Computed values

At the r²SCAN level, the W-Mo-Mn compound WMoMn4 (space group No. 216) shows an intraband plasma frequency of 2.19 eV, a v_F,rms of 1.97 ×10⁵ m/s and a ρ·λ of 21.7 ×10⁻¹⁶ Ω m². At the HSE06 level, Cs2CaMgSb2 (cesium calcium magnesium antimonide) (space group No. 115) shows a theoretical smallest valence-to-conduction band separation at the same k-point of 1.90 eV, a theoretical SOC-corrected band gap of 1.61 eV and a theoretical smallest direct gap including spin–orbit coupling (SOC) of 1.72 eV. According to r2SCAN+rVV10, KAsSeS (space group No. 9) has a mean K Bader volume of 21.4 Å3, a mean As Bader volume of 25.6 Å3, a mean Se Bader volume of 35.1 Å3 and a mean S Bader volume of 34.4 Å3. According to r²SCAN, Y3Rh2Ir7 (space group R-3m) has an average QTAIM charge of Y of 1.80 e, an average QTAIM charge of Rh of -0.28 e and an average QTAIM charge of Ir of -0.69 e.